First-principles data

Formula, Space group, Case, Functional, Remark, Result
gas-phase dissociative electron attachment e⁻ + MoCl5(thf) → MoCl4(thf)⁻ + Cl, -, thf: tetrahydrofuran, r²SCAN-D4//ωB97X-D3(BJ), not checked against measurements, "E_th (thermochemical, 0 K) -0.25 eV"
wurtzite AlN, P63mc, "Hf on Al's site next to O on N's site, charge -2, atom: O with 3 Al at 1.78 to 1.99 Å, 1 Hf at 2.09 Å and 1 N at 2.31 Å, part of the defect", HSE06 ΔSCF on r²SCAN geometries, such values missed their lab check, O 1s BE shift referenced to the oxygen-on-nitrogen defect with charge +1 -4.29 eV
monoclinic (P21/c) Hf0.5Zr0.5O2 with Y on 6.25% of cation sites and H on 3.12% of anion sites, -, "stress-free, one quasi-random Hf15Zr15Y2O62H2 cell", r2SCAN, -, mean static dielectric constant at fixed strain 18.4; lowest principal static κ at fixed strain 15.4; intermediate principal clamped static permittivity ε^S 19.2; maximum principal value of the clamped static dielectric tensor (constant strain) 20.5
GaSb, -, "F in an interstitial position, in the lowest form on its migration path", r2SCAN, not checked against measurements, "defect relaxation volume in charge state -1 at E_F = E_VBM 3.8 Å3; ΔV_rel (q = -1, E_F = E_C) -18.8 Å3"
zinc blende ZnO with Co on 8.33% of the cation sites, -, "stress-free, one quasi-random Zn44Co4O48 cell", r²SCAN+rVV10, an electronic state is unsure, "unit-cell volume per cation site 23.38 Å3; total spin magnetic moment per cell, from a ferromagnetic starting configuration 12.1 Bohr magnetons"
amorphous Ga-Zn oxide (Ga:Zn = 1:1), -, "O atom (bonded to 2 Ga and 2 Zn at 1.90 to 2.06 Å), defect-free, quenched sample 5", r2SCAN, such values missed their lab check; a learned potential made the glass, C_Q(¹⁷O) -2.43 MHz; quadrupolar asymmetry 0.54
"m-Hf0.5Zr0.5O2 (-111) slab in vacuum (P21/c, 6 cation layers)", -, "Hf and Zr in alternate planes, 2×1 cell, bare, doped with 2 Y for Hf and 1 O vacancy per 88 Å² cell, dopants in the second cation layer", r²SCAN+rVV10, not checked against measurements; includes a move of the O vacancy to the surface, ⟨ECoN⟩ of Y 6.75; average Y bond length 2.270 Å; mean Y Bader charge 2.24 e; nearest-neighbor Y–Y distance 3.85 Å; shortest Y–V_O distance 4.82 Å; average bond vector change in regions remote from the dopants 0.03 Å
GaAs, -, "complex of Li in an interstitial position and a Be atom occupying a Ga lattice site, charge 0, C3v symmetry, local vibrational mode: the 3rd highest of 4, 2-fold degenerate", r2SCAN, may depend on the cell's size and k-points, kinetic energy distribution (KED) fraction for the Li atom in the defect 0.71; fraction of the mode's kinetic energy on a Ga atom 2.60 Å from the defect's Li atom (largest fraction among 3 such atoms) 0.06; 2nd largest fractional contribution to the mode kinetic energy among the 3 Ga neighbours 2.60 Å away from the Li of the defect 0.06; kinetic energy fraction of the mode localised on the 3rd largest contributor of the 3 Ga neighbours at 2.60 Å from the defect Li 0.06; kinetic energy distribution (KED) fraction for the Be atom in the defect 0.05